DFT results

| crystal | functional | remark | energy per atom referenced to the Pccn structure [meV atom⁻¹] |
|---|---|---|---|
| β-quartz germanium oxide | RPBE | doubtful: it includes the strain energy of another functional's geometry | -0.040 |
| alpha-quartz silicon dioxide | non-SCC DFTB (tight binding) | - | -13.39 |